Calculated properties

Within PBEsol, Al4As3P [P-43m, no. 215] is found to have a Vickers hardness (empirical model) of 6.211 GPa, a vL (polycrystal) of 6.209 km s⁻¹, a transverse acoustic velocity vT in polycrystalline form of 3.482 km s⁻¹ and a Debye temperature (elastic) of 410.2 K.